Calculated properties

* HfZrO$_4$ (space group P$\bar{4}$m2, tetragonal), +1.2% uniaxial strain along [110]: DFT (PBE) (remark: without LO-TO splitting) highest zone-center phonon 631 cm⁻¹
* Ni$_2$PtCoSi$_4$ (space group Pm, monoclinic), +0.8% uniaxial strain along [100]: DFT (PBEsol) volume 12.6 Å³ per atom
* CoBa$_2$HgO$_4$ (space group P4/mmm, tetragonal), +1.5% uniaxial strain along [100]: HSEsol largest spin moment on one atom 2.566 μB
* MoSnS$_4$ (space group P$\bar{6}$m2, hexagonal), +1.5% biaxial strain in the (0001) plane: DFT (PBEsol) theoretical band gap 0.00 eV
* Bi$_2$Pt$_3$Se$_2$ (space group I2$_1$3, cubic): r2SCAN meta-GGA theoretical band gap 0.00 eV
* Zr3Nb2WN6 (space group Cmmm), on the lattice of Ti3Nb2WN6: DFT (PBEsol) density of states within about 0.4 eV of the Fermi level 0.392 states/eV per atom
* Zn$_3$Cd$_2$MgO$_6$ (space group P3m1, trigonal): DFT-LDA (remark: doubtful: the gap is so narrow that the bands may be inverted) hole mass (harmonic mean over directions) 0.412 m_e
* Zn$_5$Se$_2$Te$_3$ (space group I$\bar{4}$m2, tetragonal): DFT (PBE) volume 27.0 Å³ per atom
* Rb₂TaNbO₆ (rubidium tantalum niobium oxide) (space group Pmm2, no. 25): HSE06@PBE theoretical smallest direct gap 4.315 eV
* La$_2$Na$_2$SbCl$_5$ (space group I4/mmm, tetragonal): SevenNet-l3i5+D3(BJ) (machine-learned potential) volume 33.0 Å³ per atom
* GaInPAs (space group Pmm2, orthorhombic), -0.75% biaxial strain in the (001) plane: DFT (PBE) (remark: doubtful: the gap is so narrow that the bands may be crossed or inverted) theoretical band gap 0.10 eV
* AuAgBr$_2$ (space group P3m1, trigonal): PBE0 (remark: doubtful: the step to a band edge, which was taken from another method's bands, may not hold here) theoretical smallest direct gap 1.805 eV